compound & symmetry & case & functional & remark & result \\
\hline
MgSnSi2O6 & R3 & sheet, 1 layer & DFT-LDA & doubtful & hole mass (harmonic mean over directions) 7.369 m_e \\
AgSn2Sb & R-3m & Bi substituting for Sn, 1 in 14 & r²SCAN & - & density of states within about 0.4 eV of the Fermi level 0.421 states/eV per atom \\
Ba2BiNbO6 & C2/m & Zn substituting for Bi, 1 in 4 & r2SCAN+SOC & - & substitution energy -0.55 eV \\
Ir2ZnGa & Fm-3m & neutral Ga vacancy, 32-atom cell, from the pure elements & r²SCAN & doubtful & defect formation energy 3.50 eV \\